First-principles data

[r²SCAN+rVV10] α-cristobalite SiO2(101) with OSiMe3 and OH coverages of 2.4 and 2.4 nm⁻², C atom (in a molecule with no bond to the surface; bonded to 3 H and C; one of 2 alike) of intact adsorbed iPrOH, at a coverage of 0.61/nm² (remark: one of several forms of this termination): interatomic distance between bonded C and H atoms = 1.09 Å, length of the C–C bond = 1.51 Å, vertical offset Δz from the highest non-H atom of the pre-adsorption surface = -0.1 Å
[r²SCAN+rVV10] Al2O3 (amorphous, 7.2 surface OH per nm²), C atom (bonded to 2 H, C and Al; C-C 1.54 Å, C-Al 1.99 Å; one of 2 alike) of intact adsorbed AlEt3, at a coverage of 0.90/nm² (remark: one small patch, and a learned potential made the glass; the surface is metastable, as it has a lower form): interatomic distance between bonded C and H atoms = 1.10 Å, vertical offset Δz from the highest non-H atom of the pre-adsorption surface = 2.4 Å
[r²SCAN+rVV10] bare Mo(110), C atom (bonded to H and 2 C, and to Mo of the surface; C-C 1.43 to 1.45 Å, C-surface Mo 2.55 Å; one of 3 alike) of intact adsorbed benzene, coverage 0.89 per nm²: interatomic distance between bonded C and H atoms = 1.09 Å, vertical offset Δz from the highest non-H atom of the pre-adsorption surface = 2.3 Å
[r²SCAN+rVV10] Cl-covered Si(100)-p(2×1) with all dimers doubly occupied (one Cl per dimer Si), C atom (in C4H10AlO; bonded to H, O and 2 C) of reacted AlMe2(OiPr) (split into C4H10AlClO (with Cl from the slab, with no bond to the surface) and CH3 (on Si)), at a coverage of 0.85/nm² (remark: other products may be lower): interatomic distance between bonded C and H atoms = 1.10 Å, interatomic distance between bonded C and O atoms = 1.42 Å, length of the C–C bond = 1.52 Å, vertical offset Δz from the highest non-H atom of the pre-adsorption surface = 2.7 Å
[r²SCAN+rVV10] gaseous tetraisopropoxohafnium (Hf(OiPr)4), C atom (bonded to 3 H and C; one of 8 alike), isolated molecular species: interatomic distance between bonded C and H atoms = 1.09 Å, length of the C–C bond = 1.52 Å
[r²SCAN+rVV10] clean (111) surface of rhodium, C atom (in CH3Cl2Si; bonded to 3 H and Si) of reacted SiMeCl3 (split into CH3Cl2Si (on Rh) and Cl (on Rh)), at a coverage of 1.01/nm² (remark: other products may be lower): interatomic distance between bonded C and H atoms = 1.09 Å, interatomic distance between bonded C and Si atoms = 1.86 Å, vertical offset Δz from the highest non-H atom of the pre-adsorption surface = 3.7 Å
[r²SCAN+rVV10] H:Si0.5Ge0.5(100)-(2×1) with both atoms of every dimer singly H-terminated, C atom (in C3H7O2; bonded to H, 2 O and C) of reacted EtCOOH (turned into C3H7O2 (with H from the slab, on Si)), at a coverage of 0.82/nm² (remark: one random arrangement of the alloy; other products may be lower): interatomic distance between bonded C and H atoms = 1.10 Å, shortest C-O bond distance = 1.41 Å, max. C-O bond distance = 1.42 Å, length of the C–C bond = 1.51 Å, vertical offset Δz from the highest non-H atom of the pre-adsorption surface = 1.8 Å
[r²SCAN+rVV10] clean NiSi(010) (Pnma setting, b the shortest axis), C atom (bonded to H, O and 2 C) of intact adsorbed iPrOH, at a coverage of 0.89/nm² (remark: the thin slab distorts; the surface is metastable, as it has a lower form): interatomic distance between bonded C and H atoms = 1.10 Å, interatomic distance between bonded C and O atoms = 1.50 Å, length of the C–C bond = 1.51 Å, vertical offset Δz from the highest non-H atom of the pre-adsorption surface = 2.8 Å